We ran r²SCAN+rVV10 on the reaction Si-H* + MoOCl4 → Si-MoOCl3* + HCl (ligand exchange on a hydrogen-ended surface) on H-passivated Si(100)-(2×1), each dimer atom bonded to one H (1.18 nm² cell) (remark: not checked against measurements; a more strongly bound state lies off this path) and found that its adsorption energy before reaction, E(adsorbed) − E(separated) is -0.75 eV.
When the reaction O-H* + SiMe3(NMe2) → O-SiMe2(NMe2)* + CH4 (first ligand exchange) on a-SiO$_{2}$ surface, OH coverage 4.1 nm⁻² (1.45 nm² cell) is calculated with ωB97M-V//r²SCAN+rVV10 (remark: not checked against measurements; one patch of a glass that a learned potential made), the adsorption energy before reaction, E(adsorbed) − E(separated) is -1.08 eV, the ΔE$_{rxn}$ from the separated reactants to the separated products is -1.89 eV, the reaction energy ΔE, separated reactants → separated products, at the most favorable site found is -2.13 eV, the energy change from separated reactants to products still adsorbed on the surface is -2.11 eV and the energy needed to release the adsorbed product into the gas phase is 0.22 eV.
When the reaction GeH2(g) + H* → GeH3* (insertion in a surface bond) at a surface Ge atom next to Si on hydrogen-terminated Si(001)-2×1 surface (2.36 nm² cell) is calculated with ωB97M-V//r²SCAN+rVV10 (remark: not checked against measurements), the adsorption energy before reaction, E(adsorbed) − E(separated) is -0.88 eV and the overall reaction energy, from the separated reactants to the product is -2.14 eV.
We ran ωB97M-V//r²SCAN+rVV10 on the ligand transfer O* + Hacac → O-H* + acac*, which hands acac to a top Zr atom (originally bonded to 6 O) on uncovered monoclinic ZrO$_{2}$ ($\bar{1}$11) (1.33 nm² cell) (remark: not checked against measurements) and found that its E$_{ads}$ of the reactant prior to reaction (more negative = stronger binding) is -1.78 eV, its reaction energy ΔE$_{r}$ from the isolated reactants to the product is -2.65 eV and its reaction energy (from the separated reactants to the product, in the surface's lowest form found) is -2.87 eV.
When the ligand transfer F* + AlCl(CH3)2 → Cl* + AlF(CH3)2, which hands Cl to a top Sc atom (originally bonded to 5 F) on ScF$_{3}$(100) slab at its fivefold-coordinated site (1.62 nm² cell) is calculated with RPBE//r²SCAN+rVV10 (remark: not checked against measurements), the E$_{ads}$ of the reactant prior to reaction (more negative = stronger binding) is -0.89 eV and the ΔE$_{rxn}$ (separated reactants → separated products) is 0.12 eV.
We ran ωB97M-V//r²SCAN+rVV10 on the etch step CF4(g) → CF3 (on 1 O) + F (on 1 Hf) (CF4 breaking its C-F bond) on clean amorphous HfO$_{2}$ surface (1.19 nm² cell) (remark: not checked against measurements; one patch of a glass that a learned potential made) and found that its E$_{ads}$ of the reactant prior to reaction (more negative = stronger binding) is -0.48 eV and its reaction energy ΔE$_{r}$ from the isolated reactants to the product is -2.15 eV.
When the reaction O-H* + SiH3(NSi2H6) → O-SiH3* + disilazane (first ligand exchange) on hydroxylated α-Al$_{2}$O$_{3}$ substrate, (0001) face, bridging OH site density 15.3 nm⁻² (1.37 nm² cell) is calculated with ωB97M-V//r²SCAN+rVV10 (remark: not checked against measurements), the adsorption energy before reaction, E(adsorbed) − E(separated) is -0.65 eV, the ΔE$_{rxn}$ from the separated reactants to the separated products is -0.42 eV, the reaction energy ΔE, separated reactants → separated products, at the most favorable site found is -0.62 eV, the energy change from separated reactants to products still adsorbed on the surface is -1.29 eV and the energy needed to release the adsorbed product into the gas phase is 0.88 eV.
We ran HSE06-D3(BJ)//r²SCAN+rVV10 on the reaction GeCl2(g) + H* → GeHCl2* (insertion in a surface bond) at a surface Ge atom on H-passivated Ge(110) (1.36 nm² cell) (remark: not checked against measurements) and found that its adsorption energy before reaction, E(adsorbed) − E(separated) is -0.74 eV and its overall reaction energy, from the separated reactants to the product is -1.27 eV.
When the etch step (*N)2SiF2 + HCl(g) → (*N)SiClF2 + *NH (HCl breaking the Si-N back bond; once the site has reacted with 1 HF) on amorphous Si3N4 with 4.3 F and 4.3 NH per nm² (at the Si that starts bonded to F at 1.58, F at 1.58, N at 1.72 and N at 1.74 Å, whose 1.72 Å bond breaks, 1.16 nm² cell) is calculated with r²SCAN+rVV10 (remark: not checked against measurements; one patch of a glass that a learned potential made; one site of one small amorphous model; the surface is metastable, as it has a lower form), the E$_{ads}$ = E(surface + reactant) − E(surface) − E(reactant) is -0.33 eV and the energy of reaction from isolated reactants to product at the most favorable site sampled is -0.98 eV.